Relaxed structures from a DFT study of CoCp(CO)2 adsorbed on Co/Si-terminated CoSi(100) precovered with 1.9 (Cp) per nm²

They can include metastable forms and reference structures, such as a clean host or a free molecule. Learned potentials proposed many of the starting structures, and made any amorphous part.

A slab (C22Co65H20O2Si64), relaxed in rev-vdW-DF2 with the first 64 atoms held:
173
Lattice="12.4992 0 0 0 12.4992 0 0 0 27.5" pbc="T T F"
Co 0 2.219 6
Co 6.25 2.219 6
Co 3.125 5.344 6
Co 9.374 5.344 6
Co 0 8.469 6
Co 6.25 8.469 6
Co 3.125 11.594 6
Co 9.374 11.594 6
Si 0.983 0 6.055
Si 7.232 0 6.055
Si 4.107 3.125 6.055
Si 10.357 3.125 6.055
Si 0.983 6.25 6.055
Si 7.232 6.25 6.055
Si 4.107 9.374 6.055
Si 10.357 9.374 6.055
Si 4.687 0.58 6.874
Si 10.937 0.58 6.874
Co 2.468 1.562 6.929
Co 8.718 1.562 6.929
Si 1.562 3.704 6.874
Si 7.812 3.704 6.874
Co 5.593 4.687 6.929
Co 11.842 4.687 6.929
Si 4.687 6.829 6.874
Si 10.937 6.829 6.874
Co 2.468 7.812 6.929
Co 8.718 7.812 6.929
Si 1.562 9.954 6.874
Si 7.812 9.954 6.874
Co 5.593 10.937 6.929
Co 11.842 10.937 6.929
Co 4.687 2.468 8.21
Co 10.937 2.468 8.21
Co 1.562 5.593 8.21
Co 7.812 5.593 8.21
Co 4.687 8.718 8.21
Co 10.937 8.718 8.21
Co 1.562 11.842 8.21
Co 7.812 11.842 8.21
Si 0.58 1.562 8.264
Si 6.829 1.562 8.264
Si 3.704 4.687 8.264
Si 9.954 4.687 8.264
Si 0.58 7.812 8.264
Si 6.829 7.812 8.264
Si 3.704 10.937 8.264
Si 9.954 10.937 8.264
Co 5.344 0 9.138
Co 11.594 0 9.138
Si 3.125 0.983 9.084
Si 9.374 0.983 9.084
Co 2.219 3.125 9.138
Co 8.469 3.125 9.138
Si 0 4.107 9.084
Si 6.25 4.107 9.084
Co 5.344 6.25 9.138
Co 11.594 6.25 9.138
Si 3.125 7.232 9.084
Si 9.374 7.232 9.084
Co 2.219 9.374 9.138
Co 8.469 9.374 9.138
Si 0 10.357 9.084
Si 6.25 10.357 9.084
Co 0.023 2.235 10.422
Co 6.269 2.228 10.422
Co 3.136 5.345 10.421
Co 9.398 5.342 10.418
Co 0.011 8.463 10.418
Co 6.264 8.461 10.416
Co 3.143 11.606 10.419
Co 9.392 11.603 10.424
Si 0.989 0.016 10.479
Si 7.237 0.011 10.495
Si 4.108 3.119 10.504
Si 10.364 3.122 10.5
Si 0.984 6.258 10.491
Si 7.239 6.25 10.48
Si 4.104 9.368 10.48
Si 10.355 9.358 10.489
Si 4.701 0.567 11.299
Si 10.951 0.562 11.304
Si 1.597 3.694 11.32
Si 7.844 3.684 11.309
Co 5.585 4.694 11.33
Co 11.851 4.691 11.344
Si 4.698 6.8 11.314
Si 10.951 6.803 11.343
Co 2.459 7.81 11.334
Co 8.731 7.778 11.318
Si 1.573 9.935 11.3
Si 7.822 9.945 11.28
Co 5.603 10.895 11.305
Co 11.847 10.901 11.291
Co 2.489 1.546 11.366
Co 8.738 1.544 11.365
Co 10.974 2.449 12.608
Co 4.719 2.451 12.623
Co 1.617 5.617 12.612
Co 7.854 5.597 12.577
Co 4.723 8.669 12.567
Co 10.96 8.696 12.593
Co 1.595 11.835 12.551
Co 7.855 11.849 12.585
Si 0.615 1.54 12.826
Si 6.861 1.531 12.841
Si 9.955 4.662 12.828
Si 6.849 7.761 12.846
Si 3.712 10.94 12.802
Si 3.723 4.645 12.862
Si 0.591 7.773 12.897
Si 9.983 10.925 12.863
Si 0.094 4.024 13.429
Si 6.342 4.014 13.395
Co 8.443 9.34 13.353
Si 6.324 10.25 13.433
Si 0.072 10.287 13.409
Co 5.369 12.414 13.367
Co 11.643 12.418 13.388
Co 2.205 3.055 13.542
Co 8.458 3.052 13.539
Si 3.184 7.163 13.463
Co 2.231 9.326 13.544
Si 3.216 0.854 13.627
Si 9.491 0.868 13.612
Co 5.375 6.115 13.614
Co 11.634 6.107 13.571
Si 9.397 7.194 13.569
Co 4.133 8.671 15.104
C 2.271 9.492 15.346
C 2.855 2.446 15.486
C 9.15 2.467 15.487
C 4.599 5.721 15.462
C 10.692 6.009 15.465
C 2.8 0.95 15.579
C 9.161 0.97 15.579
H 10.052 3.058 15.628
C 5.834 6.419 15.641
C 9.551 6.976 15.566
C 7.829 2.909 15.734
C 1.554 2.954 15.712
H 3.782 2.987 15.653
H 4.496 4.66 15.694
H 10.559 4.952 15.688
C 11.886 6.742 15.686
H 6.798 5.93 15.769
C 4.74 10.17 15.773
H 0.354 6.295 15.91
C 7.798 0.616 15.991
C 1.414 0.661 15.973
C 0.693 1.82 16.037
H 7.57 3.928 16.019
H 1.341 3.984 16.001
H 8.602 6.643 15.995
C 3.533 6.664 15.961
C 10.161 8.224 16.037
H 3.599 0.432 16.124
H 10.001 0.478 16.088
C 7.022 1.739 16.058
H 2.492 6.363 16.092
C 11.523 8.1 16.051
H 7.452 12.094 16.144
H 1.035 12.155 16.147
H 9.602 9.144 16.222
H 5.956 1.762 16.286
H 12.13 1.898 16.269
C 5.541 7.674 16.335
H 12.233 8.886 16.296
O 1.79 9.805 16.383
O 5.061 11.048 16.47
C 4.164 7.663 16.772
H 6.322 8.298 16.771
H 3.719 8.222 17.595

A slab (C22Co65H20O2Si64), relaxed in rev-vdW-DF2 with the first 64 atoms held:
173
Lattice="12.4992 0 0 0 12.4992 0 0 0 27.5" pbc="T T F"
Co 0 2.219 6
Co 6.25 2.219 6
Co 3.125 5.344 6
Co 9.374 5.344 6
Co 0 8.469 6
Co 6.25 8.469 6
Co 3.125 11.594 6
Co 9.374 11.594 6
Si 0.983 0 6.055
Si 7.232 0 6.055
Si 4.107 3.125 6.055
Si 10.357 3.125 6.055
Si 0.983 6.25 6.055
Si 7.232 6.25 6.055
Si 4.107 9.374 6.055
Si 10.357 9.374 6.055
Si 4.687 0.58 6.874
Si 10.937 0.58 6.874
Co 2.468 1.562 6.929
Co 8.718 1.562 6.929
Si 1.562 3.704 6.874
Si 7.812 3.704 6.874
Co 5.593 4.687 6.929
Co 11.842 4.687 6.929
Si 4.687 6.829 6.874
Si 10.937 6.829 6.874
Co 2.468 7.812 6.929
Co 8.718 7.812 6.929
Si 1.562 9.954 6.874
Si 7.812 9.954 6.874
Co 5.593 10.937 6.929
Co 11.842 10.937 6.929
Co 4.687 2.468 8.21
Co 10.937 2.468 8.21
Co 1.562 5.593 8.21
Co 7.812 5.593 8.21
Co 4.687 8.718 8.21
Co 10.937 8.718 8.21
Co 1.562 11.842 8.21
Co 7.812 11.842 8.21
Si 0.58 1.562 8.264
Si 6.829 1.562 8.264
Si 3.704 4.687 8.264
Si 9.954 4.687 8.264
Si 0.58 7.812 8.264
Si 6.829 7.812 8.264
Si 3.704 10.937 8.264
Si 9.954 10.937 8.264
Co 5.344 0 9.138
Co 11.594 0 9.138
Si 3.125 0.983 9.084
Si 9.374 0.983 9.084
Co 2.219 3.125 9.138
Co 8.469 3.125 9.138
Si 0 4.107 9.084
Si 6.25 4.107 9.084
Co 5.344 6.25 9.138
Co 11.594 6.25 9.138
Si 3.125 7.232 9.084
Si 9.374 7.232 9.084
Co 2.219 9.374 9.138
Co 8.469 9.374 9.138
Si 0 10.357 9.084
Si 6.25 10.357 9.084
Co 0.009 2.219 10.421
Co 6.253 2.235 10.426
Co 3.142 5.348 10.42
Co 9.386 5.338 10.417
Co 0.021 8.472 10.426
Co 6.267 8.473 10.41
Co 3.146 11.592 10.414
Co 9.398 11.601 10.416
Si 0.983 0 10.485
Si 7.233 0.018 10.486
Si 4.106 3.117 10.517
Si 10.352 3.113 10.496
Si 7.237 6.247 10.485
Si 0.983 6.252 10.489
Si 4.115 9.384 10.466
Si 10.364 9.365 10.486
Si 4.701 0.555 11.348
Si 10.951 0.551 11.349
Co 2.474 1.511 11.326
Co 8.715 1.535 11.321
Si 1.569 3.678 11.285
Si 7.798 3.701 11.296
Co 11.848 4.671 11.337
Si 4.701 6.826 11.299
Si 10.95 6.794 11.339
Co 8.739 7.774 11.299
Si 1.586 9.926 11.307
Si 7.833 9.959 11.265
Co 5.614 10.938 11.316
Co 11.85 10.928 11.334
Co 5.582 4.71 11.377
Co 2.466 7.798 11.354
Co 4.71 8.718 12.545
Co 4.694 2.425 12.628
Co 10.944 2.433 12.592
Co 1.613 5.585 12.588
Co 7.852 5.624 12.601
Co 10.959 8.687 12.582
Co 1.613 11.808 12.576
Co 7.874 11.874 12.586
Si 9.971 4.673 12.824
Si 6.853 7.803 12.765
Si 3.728 10.919 12.779
Si 9.983 10.933 12.83
Si 0.589 1.495 12.875
Si 6.827 1.527 12.888
Si 3.756 4.612 12.868
Si 0.579 7.759 12.859
Co 8.469 9.341 13.324
Co 2.196 3.064 13.362
Co 8.431 3.11 13.36
Si 0.094 3.984 13.438
Si 0.082 10.244 13.432
Si 6.378 10.252 13.408
Si 6.338 4.07 13.515
Co 11.644 6.092 13.541
Si 3.176 7.09 13.456
Co 2.271 9.273 13.539
Co 5.398 12.317 13.545
Si 3.147 0.918 13.608
Si 9.395 0.97 13.581
Co 5.385 6.247 13.604
Si 9.41 7.202 13.573
Co 11.655 12.333 13.569
C 5.754 7.152 15.169
C 3.099 8.356 15.171
C 10.703 5.941 15.432
C 4.447 11.976 15.389
C 10.663 12.171 15.432
H 4.332 10.904 15.54
C 3.287 0.41 15.566
C 9.569 0.692 15.565
H 10.579 4.875 15.62
C 11.9 6.674 15.642
Co 3.881 6.786 15.646
C 9.566 6.904 15.569
O 2.482 9.32 15.607
H 10.48 11.112 15.61
C 5.623 0.214 15.691
C 11.896 0.336 15.674
H 0.371 6.222 15.821
O 6.55 7.746 15.825
H 2.333 0.004 15.915
H 1.945 4.73 15.896
H 0.327 12.325 15.916
H 6.593 12.258 15.89
H 8.608 0.388 15.993
H 4.549 4.058 16.047
H 8.598 6.573 15.952
C 11.543 8.022 16.046
C 11.597 1.698 16.087
C 10.244 1.892 16.079
C 10.177 8.14 16.062
C 5.224 1.512 16.204
C 3.857 1.598 16.202
H 12.35 2.445 16.344
H 9.725 2.826 16.302
H 12.261 8.81 16.276
H 9.605 9.041 16.288
H 5.922 2.284 16.53
H 3.255 2.451 16.507
C 4.08 4.897 16.548
C 2.707 5.257 16.47
C 2.551 6.484 17.189
H 1.632 7.051 17.311
C 4.756 5.864 17.366
H 5.82 5.872 17.585
C 3.824 6.849 17.755
H 4.029 7.74 18.341

A slab (C22Co65H20O2Si64), relaxed in rev-vdW-DF2 with the first 64 atoms held:
173
Lattice="12.4992 0 0 0 12.4992 0 0 0 27.5" pbc="T T F"
Co 0 2.219 6
Co 6.25 2.219 6
Co 3.125 5.344 6
Co 9.374 5.344 6
Co 0 8.469 6
Co 6.25 8.469 6
Co 3.125 11.594 6
Co 9.374 11.594 6
Si 0.983 0 6.055
Si 7.232 0 6.055
Si 4.107 3.125 6.055
Si 10.357 3.125 6.055
Si 0.983 6.25 6.055
Si 7.232 6.25 6.055
Si 4.107 9.374 6.055
Si 10.357 9.374 6.055
Si 4.687 0.58 6.874
Si 10.937 0.58 6.874
Co 2.468 1.562 6.929
Co 8.718 1.562 6.929
Si 1.562 3.704 6.874
Si 7.812 3.704 6.874
Co 5.593 4.687 6.929
Co 11.842 4.687 6.929
Si 4.687 6.829 6.874
Si 10.937 6.829 6.874
Co 2.468 7.812 6.929
Co 8.718 7.812 6.929
Si 1.562 9.954 6.874
Si 7.812 9.954 6.874
Co 5.593 10.937 6.929
Co 11.842 10.937 6.929
Co 4.687 2.468 8.21
Co 10.937 2.468 8.21
Co 1.562 5.593 8.21
Co 7.812 5.593 8.21
Co 4.687 8.718 8.21
Co 10.937 8.718 8.21
Co 1.562 11.842 8.21
Co 7.812 11.842 8.21
Si 0.58 1.562 8.264
Si 6.829 1.562 8.264
Si 3.704 4.687 8.264
Si 9.954 4.687 8.264
Si 0.58 7.812 8.264
Si 6.829 7.812 8.264
Si 3.704 10.937 8.264
Si 9.954 10.937 8.264
Co 5.344 0 9.138
Co 11.594 0 9.138
Si 3.125 0.983 9.084
Si 9.374 0.983 9.084
Co 2.219 3.125 9.138
Co 8.469 3.125 9.138
Si 0 4.107 9.084
Si 6.25 4.107 9.084
Co 5.344 6.25 9.138
Co 11.594 6.25 9.138
Si 3.125 7.232 9.084
Si 9.374 7.232 9.084
Co 2.219 9.374 9.138
Co 8.469 9.374 9.138
Si 0 10.357 9.084
Si 6.25 10.357 9.084
Co 0.007 2.227 10.427
Co 6.283 2.226 10.407
Co 9.391 5.348 10.423
Co 3.136 5.362 10.418
Co 0.02 8.466 10.41
Co 6.269 8.474 10.419
Co 3.139 11.594 10.416
Co 9.389 11.603 10.425
Si 4.108 3.127 10.476
Si 10.358 3.129 10.498
Si 7.234 6.238 10.494
Si 0.981 6.252 10.5
Si 4.112 9.383 10.494
Si 10.357 9.375 10.478
Si 0.981 12.492 10.486
Si 7.238 12.49 10.496
Si 4.703 0.558 11.28
Si 10.945 0.563 11.317
Co 2.481 1.512 11.319
Si 1.575 3.693 11.292
Si 7.83 3.675 11.35
Co 5.598 4.656 11.31
Si 4.691 6.834 11.287
Si 10.972 6.799 11.318
Co 2.465 7.83 11.349
Co 8.728 7.799 11.329
Si 1.569 9.949 11.296
Co 5.609 10.903 11.326
Co 11.849 10.909 11.299
Co 8.724 1.551 11.356
Co 11.85 4.658 11.376
Si 7.831 9.924 11.353
Co 4.741 2.466 12.537
Co 10.972 2.482 12.609
Co 1.588 5.597 12.593
Co 7.829 5.566 12.595
Co 10.985 8.722 12.572
Co 4.747 8.755 12.604
Co 1.616 11.812 12.595
Co 7.836 11.812 12.599
Si 0.587 1.557 12.805
Si 6.852 1.551 12.822
Si 9.957 4.627 12.847
Si 3.727 4.681 12.845
Si 6.856 7.811 12.825
Si 0.613 7.762 12.876
Si 3.732 10.931 12.875
Si 9.96 10.894 12.878
Co 2.269 3.049 13.316
Co 5.33 6.231 13.353
Si 9.478 7.118 13.417
Si 0.004 10.276 13.427
Co 11.608 12.434 13.414
Co 5.346 12.462 13.365
Si 3.216 0.906 13.501
Si 9.488 0.882 13.483
Si 6.261 4.058 13.542
Co 11.608 6.176 13.51
Si 3.227 7.174 13.465
Co 8.494 2.986 13.594
Si 0.154 4.001 13.612
Co 8.543 9.193 13.556
Co 2.269 9.279 13.556
Si 6.299 10.343 13.62
Co 1.268 10.971 15.12
C 2.858 1.222 15.421
C 7.564 8.96 15.422
C 2.429 9.476 15.414
C 7.432 2.789 15.46
C 6.254 3.709 15.532
C 11.459 5.322 15.462
H 7.343 1.711 15.594
H 2.763 2.318 15.58
C 12.402 4.176 15.617
H 10.391 5.205 15.586
H 7.364 7.897 15.561
C 6.481 9.987 15.589
H 5.104 0.975 15.735
C 12.183 6.515 15.691
C 8.806 9.595 15.686
H 5.267 3.331 15.818
C 8.577 3.549 15.806
H 11.741 7.497 15.855
H 9.74 9.079 15.895
C 1.752 0.423 16.023
C 4.102 0.599 15.952
H 9.549 3.12 16.045
H 12.041 3.221 16.018
H 5.512 9.673 15.993
C 1.136 4.784 16.126
C 6.77 4.944 16.115
C 1.024 6.147 16.11
C 8.53 10.947 16.134
C 7.179 11.159 16.138
H 0.756 0.841 16.159
C 8.134 4.866 16.223
C 12.467 10.535 16.173
H 6.154 5.819 16.331
H 2.042 4.23 16.37
H 1.806 6.856 16.377
O 2.941 8.983 16.363
H 9.295 11.669 16.417
H 6.688 12.093 16.406
H 8.777 5.669 16.581
C 3.774 12.017 16.724
C 2.336 11.924 16.834
O 11.665 10.185 16.941
H 4.47 11.333 17.207
H 1.846 11.377 17.636

A slab (C22Co65H20O2Si64), relaxed in rev-vdW-DF2 with the first 64 atoms held:
173
Lattice="12.4992 0 0 0 12.4992 0 0 0 27.5" pbc="T T F"
Co 0 2.219 6
Co 6.25 2.219 6
Co 3.125 5.344 6
Co 9.374 5.344 6
Co 0 8.469 6
Co 6.25 8.469 6
Co 3.125 11.594 6
Co 9.374 11.594 6
Si 0.983 0 6.055
Si 7.232 0 6.055
Si 4.107 3.125 6.055
Si 10.357 3.125 6.055
Si 0.983 6.25 6.055
Si 7.232 6.25 6.055
Si 4.107 9.374 6.055
Si 10.357 9.374 6.055
Si 4.687 0.58 6.874
Si 10.937 0.58 6.874
Co 2.468 1.562 6.929
Co 8.718 1.562 6.929
Si 1.562 3.704 6.874
Si 7.812 3.704 6.874
Co 5.593 4.687 6.929
Co 11.842 4.687 6.929
Si 4.687 6.829 6.874
Si 10.937 6.829 6.874
Co 2.468 7.812 6.929
Co 8.718 7.812 6.929
Si 1.562 9.954 6.874
Si 7.812 9.954 6.874
Co 5.593 10.937 6.929
Co 11.842 10.937 6.929
Co 4.687 2.468 8.21
Co 10.937 2.468 8.21
Co 1.562 5.593 8.21
Co 7.812 5.593 8.21
Co 4.687 8.718 8.21
Co 10.937 8.718 8.21
Co 1.562 11.842 8.21
Co 7.812 11.842 8.21
Si 0.58 1.562 8.264
Si 6.829 1.562 8.264
Si 3.704 4.687 8.264
Si 9.954 4.687 8.264
Si 0.58 7.812 8.264
Si 6.829 7.812 8.264
Si 3.704 10.937 8.264
Si 9.954 10.937 8.264
Co 5.344 0 9.138
Co 11.594 0 9.138
Si 3.125 0.983 9.084
Si 9.374 0.983 9.084
Co 2.219 3.125 9.138
Co 8.469 3.125 9.138
Si 0 4.107 9.084
Si 6.25 4.107 9.084
Co 5.344 6.25 9.138
Co 11.594 6.25 9.138
Si 3.125 7.232 9.084
Si 9.374 7.232 9.084
Co 2.219 9.374 9.138
Co 8.469 9.374 9.138
Si 0 10.357 9.084
Si 6.25 10.357 9.084
Co 0.017 2.237 10.432
Co 6.271 2.23 10.416
Co 3.135 5.346 10.421
Co 9.399 5.339 10.42
Co 0.011 8.463 10.417
Co 6.263 8.457 10.414
Co 3.139 11.606 10.417
Co 9.395 11.609 10.425
Si 0.987 0.019 10.484
Si 7.237 0.007 10.488
Si 4.107 3.122 10.499
Si 10.36 3.119 10.515
Si 7.242 6.247 10.482
Si 0.983 6.257 10.492
Si 4.102 9.366 10.477
Si 10.356 9.359 10.486
Si 4.696 0.565 11.288
Si 10.957 0.563 11.311
Si 1.594 3.693 11.326
Si 7.848 3.682 11.323
Co 5.588 4.696 11.327
Si 4.697 6.803 11.312
Si 10.951 6.799 11.344
Co 2.459 7.812 11.33
Co 8.732 7.774 11.317
Si 1.571 9.937 11.299
Si 7.822 9.94 11.275
Co 5.602 10.889 11.296
Co 11.847 10.901 11.292
Co 2.484 1.547 11.37
Co 8.737 1.54 11.38
Co 11.848 4.684 11.357
Co 10.967 2.441 12.641
Co 4.72 2.451 12.605
Co 1.617 5.625 12.61
Co 7.861 5.6 12.582
Co 4.723 8.671 12.564
Co 10.963 8.699 12.586
Co 1.596 11.838 12.556
Co 7.853 11.841 12.574
Si 6.851 1.533 12.799
Si 3.726 4.66 12.844
Si 6.848 7.762 12.844
Si 3.713 10.938 12.79
Si 0.622 1.541 12.867
Si 9.962 4.648 12.864
Si 0.595 7.781 12.894
Si 9.981 10.926 12.861
Co 8.445 9.336 13.345
Co 5.372 12.407 13.343
Si 0.106 4.031 13.448
Si 6.332 4.032 13.393
Si 6.328 10.247 13.425
Si 0.075 10.287 13.414
Co 11.645 12.408 13.394
Co 2.236 3.066 13.534
Si 3.181 7.174 13.464
Co 2.235 9.332 13.54
Si 3.224 0.847 13.61
Si 9.496 0.85 13.617
Co 8.436 3.049 13.558
Co 5.365 6.128 13.616
Co 11.637 6.118 13.566
Si 9.405 7.196 13.562
Co 4.135 8.684 15.105
C 2.281 9.522 15.342
H 6.844 1.885 15.396
C 7.928 2.007 15.361
C 3.058 2.453 15.44
C 8.841 0.836 15.54
H 4.03 2.93 15.515
C 4.568 5.729 15.457
C 10.69 6.041 15.458
C 2.923 0.966 15.572
H 10.559 4.977 15.638
C 9.545 7.003 15.559
C 1.806 3.045 15.719
H 4.447 4.672 15.687
C 5.808 6.412 15.656
C 11.88 6.777 15.686
H 8.42 12.343 15.74
C 8.622 3.155 15.824
H 6.762 5.907 15.796
C 4.782 10.171 15.765
H 0.349 6.331 15.908
C 3.504 6.683 15.942
C 1.542 0.769 16.039
H 1.663 4.093 15.985
H 8.158 4.118 16.033
H 8.593 6.667 15.98
C 11.512 8.133 16.049
C 10.149 8.253 16.03
H 3.722 0.42 16.086
C 0.902 1.972 16.113
H 2.46 6.39 16.06
H 9.585 9.169 16.219
H 1.109 12.289 16.238
C 9.962 1.348 16.322
H 12.218 8.921 16.301
H 12.357 2.126 16.363
C 9.86 2.71 16.433
C 5.518 7.667 16.353
O 1.8 9.855 16.372
O 5.144 11.043 16.45
H 10.797 0.729 16.647
C 4.134 7.671 16.768
H 6.298 8.281 16.804
H 10.586 3.364 16.914
H 3.683 8.227 17.59

A slab (C22Co65H20O2Si64), relaxed in rev-vdW-DF2 with the first 64 atoms held:
173
Lattice="12.4992 0 0 0 12.4992 0 0 0 27.5" pbc="T T F"
Co 0 2.219 6
Co 6.25 2.219 6
Co 3.125 5.344 6
Co 9.374 5.344 6
Co 0 8.469 6
Co 6.25 8.469 6
Co 3.125 11.594 6
Co 9.374 11.594 6
Si 0.983 0 6.055
Si 7.232 0 6.055
Si 4.107 3.125 6.055
Si 10.357 3.125 6.055
Si 0.983 6.25 6.055
Si 7.232 6.25 6.055
Si 4.107 9.374 6.055
Si 10.357 9.374 6.055
Si 4.687 0.58 6.874
Si 10.937 0.58 6.874
Co 2.468 1.562 6.929
Co 8.718 1.562 6.929
Si 1.562 3.704 6.874
Si 7.812 3.704 6.874
Co 5.593 4.687 6.929
Co 11.842 4.687 6.929
Si 4.687 6.829 6.874
Si 10.937 6.829 6.874
Co 2.468 7.812 6.929
Co 8.718 7.812 6.929
Si 1.562 9.954 6.874
Si 7.812 9.954 6.874
Co 5.593 10.937 6.929
Co 11.842 10.937 6.929
Co 4.687 2.468 8.21
Co 10.937 2.468 8.21
Co 1.562 5.593 8.21
Co 7.812 5.593 8.21
Co 4.687 8.718 8.21
Co 10.937 8.718 8.21
Co 1.562 11.842 8.21
Co 7.812 11.842 8.21
Si 0.58 1.562 8.264
Si 6.829 1.562 8.264
Si 3.704 4.687 8.264
Si 9.954 4.687 8.264
Si 0.58 7.812 8.264
Si 6.829 7.812 8.264
Si 3.704 10.937 8.264
Si 9.954 10.937 8.264
Co 5.344 0 9.138
Co 11.594 0 9.138
Si 3.125 0.983 9.084
Si 9.374 0.983 9.084
Co 2.219 3.125 9.138
Co 8.469 3.125 9.138
Si 0 4.107 9.084
Si 6.25 4.107 9.084
Co 5.344 6.25 9.138
Co 11.594 6.25 9.138
Si 3.125 7.232 9.084
Si 9.374 7.232 9.084
Co 2.219 9.374 9.138
Co 8.469 9.374 9.138
Si 0 10.357 9.084
Si 6.25 10.357 9.084
Co 0.011 2.222 10.421
Co 6.261 2.214 10.418
Co 3.138 5.34 10.422
Co 9.386 5.346 10.417
Co 0.016 8.477 10.42
Co 6.261 8.478 10.426
Co 3.145 11.596 10.418
Co 9.4 11.6 10.42
Si 0.984 0.001 10.49
Si 7.237 0.009 10.488
Si 4.106 3.112 10.492
Si 10.355 3.115 10.492
Si 0.981 6.254 10.486
Si 7.231 6.251 10.494
Si 4.112 9.375 10.496
Si 10.363 9.368 10.492
Si 4.703 0.554 11.344
Co 2.473 1.523 11.321
Co 8.724 1.535 11.322
Si 1.568 3.697 11.283
Si 7.806 3.703 11.282
Co 5.603 4.663 11.302
Co 11.842 4.676 11.333
Si 4.692 6.821 11.305
Si 10.953 6.801 11.342
Co 2.486 7.778 11.3
Co 8.728 7.775 11.318
Si 1.578 9.935 11.295
Si 7.832 9.952 11.28
Co 5.612 10.934 11.338
Co 11.861 10.926 11.344
Si 10.955 0.552 11.351
Co 4.7 2.449 12.589
Co 10.948 2.445 12.59
Co 1.612 5.619 12.592
Co 7.862 5.625 12.61
Co 4.736 8.735 12.614
Co 10.959 8.693 12.583
Co 1.626 11.845 12.592
Co 7.885 11.876 12.591
Si 9.977 4.677 12.823
Si 3.733 10.926 12.82
Si 9.996 10.934 12.833
Si 0.585 1.514 12.859
Si 6.834 1.532 12.858
Si 3.739 4.665 12.856
Si 0.595 7.77 12.867
Si 6.865 7.795 12.852
Co 2.2 3.095 13.349
Co 8.48 9.347 13.347
Co 8.435 3.114 13.351
Si 0.101 4.007 13.44
Si 6.327 4.054 13.445
Co 5.338 6.195 13.408
Co 2.228 9.305 13.389
Si 6.394 10.282 13.443
Co 11.648 6.106 13.544
Si 3.219 7.19 13.464
Si 0.122 10.245 13.461
Co 5.405 12.349 13.549
Si 3.162 0.959 13.579
Si 9.409 0.978 13.588
Si 9.427 7.196 13.581
Co 11.664 12.339 13.56
C 4.432 12.169 15.416
C 10.688 12.18 15.431
C 10.733 5.965 15.45
C 3.334 0.684 15.561
C 9.594 0.699 15.572
H 10.617 4.9 15.646
C 11.928 6.71 15.647
C 9.585 6.921 15.582
H 4.252 11.106 15.567
H 10.505 11.122 15.616
C 5.662 0.333 15.669
C 11.921 0.344 15.664
H 0.409 6.274 15.842
H 0.353 12.327 15.898
H 6.6 12.323 15.889
H 2.376 0.37 15.989
H 8.638 0.394 16.01
H 8.624 6.573 15.978
C 11.553 8.061 16.027
C 5.361 1.692 16.085
C 11.627 1.706 16.079
C 4.007 1.885 16.075
C 10.273 1.9 16.081
C 10.188 8.168 16.057
H 12.257 8.868 16.23
H 6.111 2.442 16.336
H 12.382 2.447 16.342
H 3.493 2.822 16.294
H 9.755 2.832 16.313
H 9.619 9.071 16.282
H 2.632 9.434 16.354
C 2.619 9.495 17.443
H 4.095 11.118 17.914
H 1.052 7.995 18.019
C 1.79 8.733 18.321
C 3.388 10.368 18.262
O 10.996 10.668 18.478
C 12.154 10.692 18.525
Co 1.379 10.74 18.6
O 1.427 1.124 18.683
C 1.408 12.465 18.65
C 3.083 10.094 19.65
C 2.104 9.083 19.686
H 3.516 10.607 20.504
H 1.636 8.663 20.572
